Simulation summary

Q: What does SevenNet-l3i5 (machine-learned potential) give for oxygen-site sulfur (S_O) (site 1 of 2) in trirutile MgBi2O6 (1 out of 24)?
A: The substitution energy is 2.31 eV.

Q: What does r²SCAN give for a neutral vacancy on the iron sublattice (V_Fe) (site 1 of 2) in Ba2LaFe3O9 (P-3m1) (45 atoms per supercell)?
A: The mean outward shift of the defect site's first shell of neighbours is 0.240 Å and the largest shift of a host atom is 0.242 Å.

Q: What does r²SCAN give for aluminum-site silver (Ag_Al) (next to 6 Al and 8 Ru) in Ru2Al3 (I4/mmm) (1 out of 15)?
A: The lattice constant a is 3.097 Å, the lattice constant c is 14.28 Å, the mean distance from the doped site to its 14 nearest neighbours is 2.822 Å and the change in volume per atom is 1.319 %.

Task: estimate the PBEsol result for Ba2SrCr2O8 (R3m).
Answer: density of states within about 0.4 eV of the Fermi level 0.391 states/eV per atom, spin polarisation near the Fermi level 97.89 % and largest spin moment on one atom 0.793 μB